DFT results

compound & symmetry & lab value & theory & result \\
\hline
ClFeO & #59 & density 3.606 g/cm³ (single crystal, X-ray density) & r²SCAN+U+rVV10 & crystal density 3.62 g/cc; decomposition energy ΔEd (compound minus competing phases) 1 meV/atom \\
O10Sr4V3 & #139 & - & r2SCAN meta-GGA & incompressibility 170 GPa \\